Simulation summary

* In2HfO5 in Pnma: r2SCAN 5s orbital population per In atom (occupied states) 0.6, centroid of the occupied In 5s PDOS (E_VBM = 0) -4.33 eV, 5p orbital population per In atom (occupied states) 0.7, centroid of the occupied In 5p PDOS (E_VBM = 0) -2.64 eV, 5d orbital population per Hf atom (occupied states) 1.7, centroid of the occupied Hf 5d PDOS (E_VBM = 0) -3.11 eV
* Sc3PtIn2 in Cmmm: r2SCAN 5p orbital population per In atom (occupied states) 2.5, DOS-weighted average of E − E_F over occupied In 5p states -2.70 eV
* Sc4Bi2SbTe in P2/m: r2SCAN+rVV10 free-carrier plasma energy without interband screening 3.36 eV, lowest bulk plasmon energy 15.77 eV, solar-weighted absorptance of an optically thick sample 58 %, daylight transmission at 10 nm thickness 31 %, bandwidth of hyperbolic dispersion 0.00 eV, average interband dielectric loss factor ε″ over the 800–2500 nm band 9.8
* NbV3Cr4 in P4/mmm: r2SCAN V_zz(Nb) -2.02 ×10²¹ V/m², asymmetry parameter of the electric field gradient at Nb 0.00, size of the Nb NMR quadrupolar coupling C_Q 15.6 MHz, max. NQR freq. (Nb) 2.61 MHz, V_zz(Cr) -0.70 ×10²¹ V/m², asymmetry parameter of the electric field gradient at Cr 0.31
* Cu3BrF4 in C2/c: r2SCAN μ_0M_s 0.21 T, spin polarization P at the Fermi energy -100 %
* Pr(HF)(BF4)2F in P21/m: r2SCAN shifted to the HSE06 gap zero-frequency electronic refractive index 1.39, electronic part of the relative permittivity (ε_el) 1.94, 589 nm refractive index 1.40, long-wavelength Δn 0.009, Δn at 589 nm 0.009, V-number 120
* CsGdSeS in P-6m2: r2SCAN+rVV10 magnetic moment 0.00 μB per atom
* Ba6Au5As in Immm: r2SCAN average Ba Bader charge 1.26 e, average Au Bader charge -1.18 e, average As Bader charge -1.67 e
* C6H15ClN2O in P21: r2SCAN+rVV10 E_hull 74 meV atom⁻¹, crystal binding energy relative to isolated atoms 4.16 eV/atom, density 1.26 g cm⁻³
* CuNiV4O12 in C2: r2SCAN+U Curie temperature 4.7 K, mean-field estimate of the ordering temperature 7.1 K, Curie–Weiss temperature 7.1 K, spin-wave bandwidth 4.5 meV, D_sw 8.2 meV Å², micromagnetic exchange constant 0.04 pJ/m
* SnAt2 in P63mc: r2SCAN+rVV10 minimum tin–astatine bond distance d_min 3.26 angstrom
* FrZnCmSe3 in Cmcm: r2SCAN+rVV10 volume per atom 31.3 Å³/atom
* K4InCl5 in C2/m: r2SCAN+rVV10 ∂E_g/∂p -32.1 meV/GPa, computed ∂E_g/∂(ln V) 0.69 eV, computed direct band gap deformation potential ∂E_g,dir/∂ln V 1.60 eV, incompressibility K 21.5 GPa
* La12Ni5Sn in Immm: r2SCAN 5s orbital population per Sn atom (occupied states) 1.4, DOS-weighted average of E − E_F over occupied Sn 5s states -7.16 eV, 5p orbital population per Sn atom (occupied states) 3.0, DOS-weighted average of E − E_F over occupied Sn 5p states -1.81 eV
* C18H20CuN6O8 in P-1: r2SCAN+rVV10 elastic stiffness C44 14.5 GPa, elastic stiffness C55 16.9 GPa, elastic stiffness C66 7.4 GPa, elastic stiffness C14 -7.0 GPa, elastic stiffness C15 3.7 GPa, elastic stiffness C16 -6.1 GPa
* RbLiTlI3 in P21/m: r2SCAN+rVV10 volume per atom 40.6 Å³/atom